* Pd6SiP in Amm2: r2SCAN, from the optical spectrum plasma energy of the free electrons 4.85 eV
* MoAsTeSe in P-3m1: r2SCAN+D4 mean electron effective mass 0.96 electron masses
* yttrium rhenium iodide Y2Re2I in P63/mmc: r2SCAN+rVV10 calculated band gap 0.00 eV
* LaRuGeO in P4/nmm: a learned potential, on a structure that the potential relaxed and DFT didn't volume by a learned potential, on a structure that it relaxed and DFT didn't 18.18 Å³ per atom, formation energy by a learned potential, on a structure that it relaxed and DFT didn't -1.836 eV per atom, energy above rivals by a learned potential, on a structure that it relaxed and DFT didn't 80 meV per atom
* RhPtPbSb in P3m1: r²SCAN volume 20.6 Å³ per atom
* Mg2AgZn3 intermetallic in P63/mmc: r²SCAN net magnetic moment 0.00 μB per atom
* ThCo in Cmcm: r²SCAN density 11.83 g/cm³, energy above competing phases -55 meV/atom, cohesive energy 5.50 eV/atom, states at Fermi level 0.65 per eV per atom
* RbAsCl6 in R-3, element: Rb: PBEsol, harmonic frequency of the lowest optical phonon at the zone's centre by PBEsol (negative if imaginary) 36 cm⁻¹, highest phonon at Γ without the LO shift by PBEsol 315 cm⁻¹, lowest phonon among the waves that double the cell (negative if imaginary) by PBEsol 7 cm⁻¹, most imaginary phonon (negative, or 0 if there is none) by PBEsol 0 cm⁻¹, top of the phonon spectrum by PBEsol 345 cm⁻¹, mean phonon frequency by PBEsol 158 cm⁻¹